{"compound": "Ga3Al3N5P", "space_group": "P3m1", "system": "neutral N interstitial, 36-atom cell, from the pure elements", "method": "r²SCAN", "formation enthalpy [eV]": -0.44}